We ran rev-vdW-DF2//r²SCAN+rVV10 on the reaction O-H* + Hf(NEtMe)4 → O-Hf(NEtMe)3* + HNEtMe (Hf(NEtMe)4 = tetrakis(ethylmethylamido)hafnium) at a full inhibitor layer of (dimethylamino)trimethylsilane (bound by SiMe3(NMe2) + H* → SiC3H9* + C2H7N; 2.8 per nm²), less one molecule per cell, on non-crystalline SiO2 with 4.1 surface OH groups per square nanometer (1.45 nm² of surface per supercell) (remark: not checked against measurements; from a constrained structure, not a true saddle; one patch of a glass that a learned potential made; the slab has a lower form) and found that its transition-state energy relative to the separated reactants is -0.30 eV and its barrier height measured from the adsorbed state is 0.45 eV.
We ran r²SCAN+rVV10 on the reaction [C6H17N2Si]* + Ru(EtCp)(NC4H4) → EtCp* + [C6H17N2Si]Ru(NC4H4)* (Ru(EtCp)(NC4H4) = (ethylcyclopentadienyl)(pyrrolyl)ruthenium) at a full inhibitor layer of bis(dimethylamino)dimethylsilane (bound by SiMe2(NMe2)2 → SiC6H17N2* + ½ H2; 1.9 per nm²) on clean Ru(0001) surface (1.57 nm² of surface per supercell) (remark: not checked against measurements; from a constrained structure, not a true saddle) and found that its transition-state energy relative to the separated reactants is 3.53 eV and its barrier height measured from the adsorbed state is 4.29 eV.
When the reaction HfCp2Cl2 → C10H9Cl2Hf* + H* (by C-H scission; HfCp2Cl2 = dichlorobis(cyclopentadienyl)hafnium) at a full inhibitor layer of acetylacetone (enol) (bound by Hacac → C5H7O2* + ½ H2; 2.7 per nm²) on bare W(110) (1.48 nm² cell) is calculated with r²SCAN+rVV10 (remark: not checked against measurements), the transition-state energy relative to the separated reactants is 2.34 eV, the barrier height measured from the adsorbed state is 2.88 eV, the shift of the transition-state energy by the inhibitor, inhibited less uninhibited surface, each at its best site is 4.67 eV and the reaction energy from the separated reactants to the adsorbed products is 1.59 eV.
We ran rev-vdW-DF2//r²SCAN+rVV10 on the reaction [C5H7O2]* + MoO2Br2 → Br* + [C5H7O2]MoO2Br at a full inhibitor layer of acetylacetone (enol) (bound by Hacac + NH2* → C5H7O2* + NH3; 3.4 per nm²), less one molecule per cell, on amorphous Si3N4 surface with 4.3 NH2 nm⁻² and 4.3 NH nm⁻² (1.16 nm² of surface per supercell) (remark: not checked against measurements; its edge-sharing tetrahedra may be unusually reactive; one patch of a glass that a learned potential made; the slab has a lower form) and found that its transition-state energy relative to the separated reactants is 1.83 eV, its barrier height measured from the adsorbed state is 2.63 eV, its reaction energy from the separated reactants to the adsorbed products is 0.38 eV and its overall energy change of reaction from isolated reactants to isolated products is 0.14 eV.
We ran optB88-vdW//r²SCAN+rVV10 on the reaction O-H* + Hf(MeCp)2Me(OMe) → O-Hf(MeCp)2Me* + MeOH (Hf(MeCp)2Me(OMe) = methoxo(methyl)bis(methylcyclopentadienyl)hafnium) at a full inhibitor layer of butylphosphonic acid (bound by BuPO3H2 + OH* → PC4H10O3* + H2O; 3.3 per nm²), less one molecule per cell, on non-crystalline HfO2 with 6.7 surface OH groups per square nanometer (1.19 nm² of surface per supercell) (remark: not checked against measurements; from a constrained structure, not a true saddle; one patch of a glass that a learned potential made) and found that its transition-state energy relative to the separated reactants is -0.54 eV, its barrier height measured from the adsorbed state is 0.86 eV and its shift of the transition-state energy by the inhibitor, inhibited less uninhibited surface, each at its best site is 0.23 eV.
We ran HSE06-D3(BJ)//r²SCAN+rVV10 on the reaction [C5H7O2]* + Mo(C6H6)2 → [C5H7O2]Mo(C6H6)* + C6H6 at a full inhibitor layer of acetylacetone (enol) (bound by Hacac + OH* → C5H7O2* + H2O; 3.6 per nm²), less one molecule per cell, on non-crystalline Al2O3 with 7.2 surface OH groups per square nanometer (1.11 nm² of surface per supercell) (remark: not checked against measurements; a lower path may exist; a structure isn't fully relaxed; an unconfirmed saddle; one patch of a glass that a learned potential made; the slab has a lower form) and found that its transition-state energy relative to the separated reactants is 2.03 eV.
We ran RPBE//r²SCAN+rVV10 on the reaction BuCHCH2 → C6H11* + H* (by C-H scission, with the H going to the surface's N; BuCHCH2 = 1-hexene) on bare TiN(100) (1.16 nm² cell) (remark: r2SCAN+rVV10 missed its lab check on barriers) and found that its transition-state energy relative to the separated reactants is 1.87 eV.
When the reaction Ru(dmbd)(CO)3 → Ru(CO)3* + dmbd* (Ru(dmbd)(CO)3 = tricarbonyl(2,3-dimethylbutadiene)ruthenium) at a full inhibitor layer of 3-hexyne (bound by hexyne → C6H9* + ½ H2; 2.7 per nm²), less one molecule per cell, on clean Cu(111) surface (1.48 nm² of surface per supercell) is calculated with r²SCAN+rVV10 (remark: not checked against measurements; an unconfirmed saddle; the inhibitors move aside, over an unknown barrier), the transition-state energy relative to the separated reactants is 0.26 eV and the barrier height measured from the adsorbed state is 1.14 eV.